{"formula": "Sr2ZnIn", "sg": "P4/mmm", "xc": "r²SCAN", "avg. Bader charge (Sr) [e]": 1.26, "avg. Bader charge (Zn) [e]": -1.20, "avg. Bader charge (In) [e]": -1.32}
{"formula": "C8H20Br2N2", "sg": "P21/c, monoclinic", "xc": "r2SCAN+rVV10", "avg. Bader charge (C) [e]": 0.21, "avg. Bader charge (H) [e]": 0.10, "avg. Bader charge (N) [e]": -1.04, "avg. Bader charge (Br) [e]": -0.76}
{"formula": "CrMnB3", "sg": "Cmcm, orthorhombic", "xc": "r²SCAN", "avg. Bader charge (Cr) [e]": 1.13, "avg. Bader charge (Mn) [e]": 0.72, "avg. Bader charge (B) [e]": -0.61}
{"formula": "LaZrAu2Ga2", "sg": "P-6m2", "xc": "r²SCAN", "avg. Bader charge (La) [e]": 1.60, "avg. Bader charge (Zr) [e]": 1.59, "avg. Bader charge (Au) [e]": -1.38, "avg. Bader charge (Ga) [e]": -0.21}
{"formula": "Hf2ZrInN", "sg": "P4/mmm", "xc": "r²SCAN", "avg. Bader charge (Hf) [e]": 1.11, "avg. Bader charge (Zr) [e]": 1.14, "avg. Bader charge (In) [e]": -1.27, "avg. Bader charge (N) [e]": -2.08}
{"formula": "scheelite-type HfGeO4", "xc": "r²SCAN", "avg. Bader charge (Hf) [e]": 2.79, "avg. Bader charge (Ge) [e]": 2.52, "avg. Bader charge (O) [e]": -1.33}
{"formula": "B6H10", "sg": "Cmc21", "xc": "r2SCAN+rVV10", "avg. Bader charge (B) [e]": 1.03, "avg. Bader charge (H) [e]": -0.62}
{"formula": "TlBiSnBr6", "sg": "P42nm, tetragonal", "xc": "r2SCAN+rVV10", "avg. Bader charge (Tl) [e]": 0.70, "avg. Bader charge (Bi) [e]": 1.53, "avg. Bader charge (Sn) [e]": 1.23, "avg. Bader charge (Br) [e]": -0.58}
{"formula": "C16H14N6O", "sg": "P-1, triclinic", "xc": "r2SCAN+rVV10", "avg. Bader charge (C) [e]": 0.25, "avg. Bader charge (H) [e]": 0.14, "avg. Bader charge (O) [e]": -1.22, "avg. Bader charge (N) [e]": -0.80}
{"formula": "In2Nb3Se4S2", "sg": "P-6m2", "xc": "r2SCAN+rVV10", "avg. Bader charge (In) [e]": 0.54, "avg. Bader charge (Nb) [e]": 1.47, "avg. Bader charge (Se) [e]": -0.82, "avg. Bader charge (S) [e]": -1.11}
{"formula": "Hg3PI3", "sg": "Pm, monoclinic", "xc": "r2SCAN+rVV10", "avg. Bader charge (Hg) [e]": 0.36, "avg. Bader charge (P) [e]": -0.11, "avg. Bader charge (I) [e]": -0.33}
{"formula": "CaPtSi", "sg": "P21/c", "xc": "r²SCAN", "avg. Bader charge (Ca) [e]": 1.42, "avg. Bader charge (Pt) [e]": -1.81, "avg. Bader charge (Si) [e]": 0.40}